Nd2MnReSn2 (P-4m2), at 4.5 GPa by PBEsol (remark: doubtful) => calculated band gap 0.00 eV